## Cu2Ge3O8 [C2/m, No. 12]
r²SCAN and HSE06 results
electronic permittivity: 3.88
ionic permittivity: 6.67
refractive index: 1.97
birefringence: 0.142
reflectance below the gap: 0.107
electronic polarisability: 15.7 Å³ per formula unit

## Bi3SbO7 [P-1, No. 2]
HSE results
electronic permittivity: 5.02
refractive index: 2.24
birefringence: 0.129
reflectance below the gap: 0.146
electronic polarisability: 22.6 Å³ per formula unit

## InGaCr2O6 [R3, No. 146]
HSE results
electronic permittivity: 4.60
refractive index: 2.15
birefringence: 0.021
reflectance below the gap: 0.133
electronic polarisability: 13.5 Å³ per formula unit

## LaCo3O6 [C2/m, No. 12]
r²SCAN+U results
electronic permittivity: 5.38
ionic permittivity: 6.78
refractive index: 2.32
birefringence: 0.299
reflectance below the gap: 0.158
electronic polarisability: 16.4 Å³ per formula unit

## chalcopyrite CuBSe2 [I-42d]
HSE results
electronic permittivity: 7.82
refractive index: 2.80
birefringence: 0.019
reflectance below the gap: 0.224
electronic polarisability: 11.2 Å³ per formula unit

## Ba2FeScO5 [P21/m, No. 11]
r²SCAN+U and HSE06 results
electronic permittivity: 4.01
ionic permittivity: 16.1
refractive index: 2.00
birefringence: 0.021
reflectance below the gap: 0.112
electronic polarisability: 16.7 Å³ per formula unit

## Y4Se7S [P1]
HSE results
electronic permittivity: 12.4
refractive index: 3.52
birefringence: 1.242
reflectance below the gap: 0.310
electronic polarisability: 51.8 Å³ per formula unit

## BaAg2SiTe3Se [P1, No. 1]
HSE results
electronic permittivity: 7.46
refractive index: 2.73
birefringence: 0.257
reflectance below the gap: 0.215
electronic polarisability: 39.2 Å³ per formula unit

## Ag2GaAlS4 [I-4, No. 82]
r²SCAN results
electronic permittivity: 5.72
ionic permittivity: 2.57
refractive index: 2.39
birefringence: 0.069
reflectance below the gap: 0.168
electronic polarisability: 24.9 Å³ per formula unit

## CsOH [Pnma, No. 62]
HSE results
electronic permittivity: 2.68
refractive index: 1.64
birefringence: 0.008
reflectance below the gap: 0.058
electronic polarisability: 4.77 Å³ per formula unit

## Zn3V2TeO10 [P21/c, No. 14]
r²SCAN results
electronic permittivity: 4.04
ionic permittivity: 8.59
refractive index: 2.01
birefringence: 0.154
reflectance below the gap: 0.112
electronic polarisability: 26.1 Å³ per formula unit

## KLaPdO3 [C2/m, No. 12]
r²SCAN results
electronic permittivity: 5.15
ionic permittivity: 8.55
refractive index: 2.27
birefringence: 0.539
reflectance below the gap: 0.151
electronic polarisability: 13.3 Å³ per formula unit